Within MACE-MPA-0 (machine-learned potential), orthorhombic IrWO5 (Amm2) is found to have a lowest ω_opt(Γ) (< 0 if imaginary) of 68.27 1/cm.